Simulation summary

| formula | space group | system | functional | remark | highest phonon wavenumber at q = 0 (without LO–TO splitting) [cm-1] |
|---|---|---|---|---|---|
| Cl<sub>6</sub>MgSrTl<sub>2</sub> | R-3, No. 148 | - | GAM | without LO-TO splitting | 252 |
| ordered ScSi<sub>0.5</sub>Ge<sub>0.5</sub> | Amm2, No. 38 | +1.12% shear, axes [010] and [001] | HSE | without LO-TO splitting | 339 |
| Al<sub>4</sub>InP<sub>3</sub>Se<sub>3</sub> | Pmm2, No. 25 | - | r²SCAN+D3(BJ)-ATM | without LO-TO splitting | 463 |
| NbPd<sub>4</sub> | I4/m, No. 87 | (001)-plane biaxial strain: -1% | PET-OMat-S (machine-learned potential) | without LO-TO splitting | 194 |
| CaGa3 | Pm-3m | - | PET-OMat-S (machine-learned potential) | without LO-TO splitting | 212 |
| CaF<sub>6</sub>NaRb<sub>2</sub> | Fm-3m, No. 225 | pressure: 3 GPa | HSE | without LO-TO splitting | 434 |
| AuAgCl6 | R-3 | -0.5% biaxial strain in the (0001) plane | N12 | without LO-TO splitting | 297 |
| CsO<sub>3</sub>RbSn<sub>2</sub> | R-3m, No. 166 | - | LDA | without LO-TO splitting | 675 |
| CuInO<sub>6</sub>Sn<sub>2</sub> | R3, No. 146 | - | GGA-PBEsol | without LO-TO splitting | 598 |
| GaPtSc | P-6m2, No. 187 | - | HSE | without LO-TO splitting | 240 |
| Li2In2Se3Te | C2 | on the lattice of Li2Ga2Se3Te | GGA-PBEsol | without LO-TO splitting | 430 |
| In4NPAs2 | P3m1 | +3% biaxial strain in the (10-10) plane | SevenNet-0 (machine-learned potential) | without LO-TO splitting | 442 |
| BaS<sub>3</sub>Sr<sub>2</sub> | Immm, No. 71 | - | PET-OMat-S (machine-learned potential) | without LO-TO splitting | 215 |
| GaN<sub>6</sub>Sc<sub>5</sub> | Pmmm, No. 47 | - | GGA-PBEsol | without LO-TO splitting | 661 |
| CMo<sub>2</sub>Si | P6<sub>3</sub>/mmc, No. 194 | using the Ti<sub>2</sub>CSi cell parameters | GGA-PBEsol | without LO-TO splitting | 611 |
| S<sub>10</sub>Sn<sub>3</sub>Ti<sub>2</sub> | P-3m1, No. 164 | - | rVV10 | without LO-TO splitting | 351 |
| Cl<sub>2</sub>Cs<sub>2</sub>I<sub>2</sub>Sn | I4/mmm, No. 139 | - | HSE | without LO-TO splitting | 112 |
| ordered In<sub>0.75</sub>Ga<sub>0.25</sub>Se<sub>0.5</sub>S<sub>0.5</sub> | R3m, No. 160 | - | HSE06+D3(BJ) | without LO-TO splitting | 302 |
| MnAgGa | P63/mmc | - | GGA-PBEsol | without LO-TO splitting | 221 |
| ordered In<sub>0.75</sub>Al<sub>0.25</sub>As<sub>0.5</sub>Sb<sub>0.5</sub> | Cmm2, No. 35 | uniaxial strain ∥ [010]: +1% | r²SCAN | without LO-TO splitting | 308 |
| Ca<sub>2</sub>Cu<sub>3</sub>Y | P4/mmm, No. 123 | - | GGA-PBEsol | without LO-TO splitting | 186 |
| MgSnTe<sub>2</sub> | R-3m, No. 166 | pressure: 0.5 GPa | r²SCAN | without LO-TO splitting | 252 |
| chalcopyrite zinc silicon nitride | - | (110)-plane biaxial strain: +2% | HSE | without LO-TO splitting | 877 |
| CGe<sub>2</sub>Si<sub>2</sub>Zr | Imm2, No. 44 | (100)-plane biaxial strain: -3% | GGA-PBEsol | without LO-TO splitting | 780 |
| BiC<sub>2</sub>O<sub>3</sub> | C2/m, No. 12 | (100)-plane biaxial strain: -0.8% | HSE06+D3 | without LO-TO splitting | 1888 |
| dhcp palladium | P6<sub>3</sub>/mmc, No. 194 | - | r²SCAN | without LO-TO splitting | 219 |
| CdGa<sub>2</sub>Zr | P4/mmm, No. 123 | - | r²SCAN | without LO-TO splitting | 213 |
| AlPt<sub>4</sub>Ti | Cmmm, No. 65 | - | GGA-PBEsol | without LO-TO splitting | 361 |
| BiCuSn | F-43m, No. 216 | - | HSE | without LO-TO splitting | 107 |
| GaN<sub>3</sub>Sc<sub>2</sub> | I4/mmm, No. 139 | pressure: 3 GPa | GGA-PBEsol | without LO-TO splitting | 659 |
| ordered Ga<sub>0.4</sub>Al<sub>0.6</sub>N | I4/mmm, No. 139 | - | GGA-PBEsol | without LO-TO splitting | 763 |
| CuGaRhTi | F-43m, No. 216 | ε<sub>biax</sub> = +2.4% in the (111) plane, all other strains zero | HSE | without LO-TO splitting | 226 |